When gas-phase negative ion formation via e⁻ + SnHF → SnH + F⁻ is calculated with B2GP-PLYP-D3(BJ)//ωB97X-D3(BJ) (remark: not checked against measurements), the 0 K thermochemical limit for the reaction is 1.55 eV.

When the gas-phase ion-pair formation e⁻ + Ga(OMe) → Ga⁺ + OCH3⁻ + e⁻ is calculated with ωB97M-V//ωB97X-D3(BJ) (remark: not checked against measurements), the 0 K thermochemical limit for the reaction is 8.47 eV.

We ran B2GP-PLYP-D3(BJ)//ωB97X-D3(BJ) on the gas-phase dissociative ionization e⁻ + InMe2Ph → InMe2⁺ + Ph + 2 e⁻ (remark: not checked against measurements) and found that its 0 K thermochemical limit for the reaction is 9.04 eV.

We ran CCSD(T)//ωB97X-D3(BJ) on the gas-phase ion-pair formation e⁻ + InH2(tBu) → InH2⁻ + tBu⁺ + e⁻ (remark: not checked against measurements) and found that its 0 K thermochemical limit for the reaction is 7.69 eV.

When the gas-phase dissociative electron attachment e⁻ + CF3CF=CH2 → CF3⁻ + CH2=CF (parent molecule: 2,3,3,3-tetrafluoropropene) is calculated with CCSD(T)//ωB97X-D3(BJ) (remark: not checked against measurements), the 0 K thermochemical limit for the reaction is 2.84 eV.

When the gas-phase ion-pair formation e⁻ + MoCp(OH)2 → MoCp(OH)⁺ + OH⁻ + e⁻ is calculated with r2SCAN-D4//ωB97X-D3(BJ) (remark: not checked against measurements; a ground state's spin is unsure), the 0 K thermochemical limit for the reaction is 8.17 eV.

We ran B2GP-PLYP-D3(BJ)//ωB97X-D3(BJ) on the gas-phase ion-pair formation e⁻ + n-Si4H10 → SiH3SiHSiH2SiH3⁺ + H⁻ + e⁻ (parent molecule: tetrasilane) (remark: not checked against measurements) and found that its 0 K thermochemical limit for the reaction is 9.71 eV.

We ran PBE0-D3(BJ)//ωB97X-D3(BJ) on the gas-phase dissociative ionization e⁻ + Ir(acac)(chd) → Ir(chd) + acac⁺ (rearranged) + 2 e⁻ (acac: acetylacetonato, chd: 1,3-cyclohexadiene) (remark: not checked against measurements) and found that its 0 K thermochemical limit for the reaction is 13.52 eV.

When the gas-phase dissociative ionization e⁻ + Ru(CO)3(PMe3) → Ru(CO)2(PMe3)⁺ + CO + 2 e⁻ is calculated with PBE0-D3(BJ)//ωB97X-D3(BJ) (remark: not checked against measurements), the 0 K thermochemical limit for the reaction is 8.26 eV.

We ran CCSD(T)//ωB97X-D3(BJ) on the gas-phase dissociative ionization e⁻ + CF3CF2CH3 → CH3CFCF3⁺ + F + 2 e⁻ (parent molecule: 1,1,1,2,2-pentafluoropropane) and found that its 0 K thermochemical limit for the reaction is 13.68 eV.

When the gas-phase dissociative electron attachment e⁻ + Te(iPr)2 → Te(iPr) + iPr⁻ is calculated with r2SCAN-D4//ωB97X-D3(BJ) (remark: not checked against measurements; a structure keeps a stray imaginary mode), the 0 K thermochemical limit for the reaction is 2.24 eV.

When the gas-phase dissociative ionization e⁻ + VO(OMe)3 → VO(OMe)2 + OCH3⁺ (rearranged) + 2 e⁻ is calculated with B2GP-PLYP-D3(BJ)//ωB97X-D3(BJ) (remark: not checked against measurements), the 0 K thermochemical limit for the reaction is 11.26 eV.